DFT results

Q: What does r²SCAN ΔSCF give for the Na_Zn-Al_Zn complex in zinc-blende ZnS [F-43m, No. 216] (charge 0, atom: Na with 4 S at 2.54 to 2.58 Å, part of the defect) (remark: such values missed their lab check, which had only other elements)?
A: The core-level Na 1s binding-energy shift (relative to Na on Zn's site at charge -1) is 0.47 eV, the initial-state part of the Na 1s shift (relative to Na on Zn's site at charge -1) is 0.46 eV and the final-state (screening) part of the Na 1s shift (relative to Na on Zn's site at charge -1) is 0.01 eV.

Task: estimate the r²SCAN ΔSCF result for the Ti_Mg-Na_Mg complex in periclase (MgO) (charge +1, atom: Na with 6 O at 2.18 to 2.24 Å, part of the defect) (remark: such values missed their lab check, which had only other elements).
Answer: core-level Na 1s binding-energy shift (relative to Na on Mg's site at charge -1) 0.95 eV, initial-state part of the Na 1s shift (relative to Na on Mg's site at charge -1) 0.97 eV and final-state (screening) part of the Na 1s shift (relative to Na on Mg's site at charge -1) -0.02 eV